{"formula": "hexagonal perovskite MgBa3Sb2O9", "case": "(0001)-oriented surface, top layer half a layer of Mg, then BaO3, from the bulk band edges", "xc": "HSE06", "ionization potential (IP) [eV]": 5.60}
{"formula": "Al2CuAgSe4", "sg": "I-42m, No. 121", "case": "(001)-oriented surface, top layer Cu (out of AgCu), then 2 Se, from the bulk band edges", "xc": "HSE06", "ionization potential (IP) [eV]": 5.44}
{"formula": "phase III KNO3", "case": "(11-20)-oriented surface, top layer O, then KNO, from the bulk band edges", "xc": "HSE06", "ionization potential (IP) [eV]": 7.56}
{"formula": "Cu2Ba2O3", "sg": "C2/m, No. 12", "case": "(100)-oriented surface, top layer O, then Ba, from the bulk band edges", "xc": "r2SCAN", "ionization potential (IP) [eV]": 3.53}